Calculated properties

At the HSE level, a Si dangling bond (backed by three N) with B in place of the Si near the interface of SiO2 on Si3N4 (6.8 Å into the amorphous Si3N4 from interface 1) (remark: one site in one model; shallow levels aren't counted) shows an equilibrium trap charge state with E_F at E_v of a-Si₃N₄ of 0.00 e and a stable charge state with the Fermi level at the conduction band minimum of a-Si₃N₄ of -2 e.